Formula, System, Functional, Remark, Result
"P–Ta pair (neutral atoms, isolated)", "head-on impact, CM-frame energies, lowest electronic state obtained", scalar-relativistic MP2, not checked against measurements, minimum approach distance at an energy of 1000 eV 0.569 Å
"Fe–Te pair (neutral atoms, isolated)", "head-on impact, CM-frame energies, lowest electronic state obtained", scalar-relativistic CCSD(T), not checked against measurements, minimum approach distance at an energy of 1 eV 1.861 Å; minimum approach distance at an energy of 3 eV 1.773 Å; minimum approach distance at an energy of 10 eV 1.602 Å; minimum approach distance at an energy of 30 eV 1.385 Å; minimum approach distance at an energy of 300 eV 0.864 Å; minimum approach distance at an energy of 1000 eV 0.619 Å
"S–Pt pair (neutral atoms, isolated)", "head-on impact, CM-frame energies, lowest electronic state obtained", scalar-relativistic r2SCAN, not checked against measurements, minimum approach distance at an energy of 300 eV 0.828 Å; minimum approach distance at an energy of 1000 eV 0.593 Å; minimum approach distance at an energy of 3000 eV 0.418 Å
"Pd–Sn pair (neutral atoms, isolated)", "head-on impact, CM-frame energies, lowest electronic state obtained", scalar-relativistic CCSD(T), not checked against measurements, minimum approach distance at an energy of 1 eV 1.902 Å; minimum approach distance at an energy of 3 eV 1.830 Å; minimum approach distance at an energy of 10 eV 1.677 Å; minimum approach distance at an energy of 30 eV 1.479 Å; minimum approach distance at an energy of 100 eV 1.220 Å; minimum approach distance at an energy of 300 eV 0.966 Å
"Y–Xe pair (neutral atoms, isolated)", "head-on impact, CM-frame energies, lowest electronic state obtained", scalar-relativistic PBE0, not checked against measurements, minimum approach distance at an energy of 1000 eV 0.706 Å; minimum approach distance at an energy of 3000 eV 0.500 Å
"Ca–Rh pair (neutral atoms, isolated)", "head-on impact, CM-frame energies, lowest electronic state obtained", scalar-relativistic Hartree-Fock, not checked against measurements, minimum approach distance at an energy of 3 eV 1.897 Å; minimum approach distance at an energy of 10 eV 1.543 Å; minimum approach distance at an energy of 30 eV 1.294 Å; minimum approach distance at an energy of 100 eV 1.029 Å; minimum approach distance at an energy of 300 eV 0.807 Å; minimum approach distance at an energy of 1000 eV 0.583 Å
"Pd–Bi pair (neutral atoms, isolated)", "head-on impact, CM-frame energies, lowest electronic state obtained", scalar-relativistic Hartree-Fock, not checked against measurements, minimum approach distance at an energy of 300 eV 1.023 Å; minimum approach distance at an energy of 1000 eV 0.765 Å; minimum approach distance at an energy of 3000 eV 0.561 Å
"P–Tl pair (neutral atoms, isolated)", "head-on impact, CM-frame energies, lowest electronic state obtained", scalar-relativistic PBE0, not checked against measurements, minimum approach distance at an energy of 300 eV 0.839 Å; minimum approach distance at an energy of 1000 eV 0.599 Å; minimum approach distance at an energy of 3000 eV 0.4176 Å
"Sb–Ba pair (neutral atoms, isolated)", "head-on impact, CM-frame energies, lowest electronic state obtained", scalar-relativistic PBE0, not checked against measurements, minimum approach distance at an energy of 1 eV 2.303 Å; minimum approach distance at an energy of 3 eV 2.175 Å; minimum approach distance at an energy of 10 eV 1.937 Å; minimum approach distance at an energy of 30 eV 1.651 Å; minimum approach distance at an energy of 100 eV 1.313 Å; minimum approach distance at an energy of 300 eV 1.020 Å
"Li–C pair (neutral atoms, isolated)", "head-on impact, CM-frame energies, lowest electronic state obtained", scalar-relativistic ωB97M-V, not checked against measurements, minimum approach distance at an energy of 1000 eV 0.1349 Å; minimum approach distance at an energy of 3000 eV 0.0615 Å
"Be–Cd pair (neutral atoms, isolated)", "head-on impact, CM-frame energies, lowest electronic state obtained", scalar-relativistic ωB97M-V, not checked against measurements, minimum approach distance at an energy of 1000 eV 0.3632 Å; minimum approach distance at an energy of 3000 eV 0.2258 Å
"Au–Bi pair (neutral atoms, isolated)", "head-on impact, CM-frame energies, lowest electronic state obtained", scalar-relativistic Hartree-Fock, not checked against measurements, minimum approach distance at an energy of 300 eV 1.075 Å; minimum approach distance at an energy of 1000 eV 0.814 Å; minimum approach distance at an energy of 3000 eV 0.608 Å
"Al–Ba pair (neutral atoms, isolated)", "head-on impact, CM-frame energies, lowest electronic state obtained", scalar-relativistic LDA, not checked against measurements, minimum approach distance at an energy of 1000 eV 0.552 Å; minimum approach distance at an energy of 3000 eV 0.3707 Å
"Mg–Ag pair (neutral atoms, isolated)", "head-on impact, CM-frame energies, lowest electronic state obtained", scalar-relativistic PBE0, not checked against measurements, minimum approach distance at an energy of 1000 eV 0.514 Å; minimum approach distance at an energy of 3000 eV 0.3437 Å
"Zr–Cs pair (neutral atoms, isolated)", "head-on impact, CM-frame energies, lowest electronic state obtained", scalar-relativistic LDA, not checked against measurements, minimum approach distance at an energy of 1000 eV 0.707 Å; minimum approach distance at an energy of 3000 eV 0.505 Å
"Nb–Tc pair (neutral atoms, isolated)", "head-on impact, CM-frame energies, lowest electronic state obtained", scalar-relativistic CCSD(T), not checked against measurements, minimum approach distance at an energy of 300 eV 0.901 Å; minimum approach distance at an energy of 1000 eV 0.671 Å; minimum approach distance at an energy of 3000 eV 0.4755 Å